Q: What does r²SCAN give for the (010) face of FeTaO4 (Cm, no. 8)?
A: The surface energy γ is 1.1 J m-2.